DFT results

Formula, Space group, Theory, Magnetic moment [μB per atom]
tetragonal Y5Au2In intermetallic, I4/mcm, r2SCAN, 0.07